{"formula": "Re2AuPdN4", "sg": "P-3m1, #164", "xc": "r²SCAN", "shear modulus μ [GPa]": 126, "Young's modulus [GPa]": 328}